formula  symmetry  theory  lattice thermal conductivity κ_a at 300 K (Boltzmann transport, HSE06 hybrid functional) [W m-1 K-1]  BTE-calculated LTC along the b axis at 300 K using HSE06 [W m-1 K-1]  lattice thermal cond. κ_latt ∥ c (T = 300 K, HSE06, Boltzmann eq.) [W m-1 K-1]  thermal-conductivity-weighted median phonon mean free path at 300 K from HSE06 BTE calculations [nm]  orientation-averaged phonon thermal conductivity at 300 K excluding phonon-isotope scattering (BTE with the HSE06 hybrid functional) [W m-1 K-1]  Γ_4ph/Γ_total of heat-carrying modes (300 K, BTE, HSE06) [%]
GaAl₄P₅  Imm2, orthorhombic  HSE06  56.38  35.33  43.07  309.7  45.65  5.8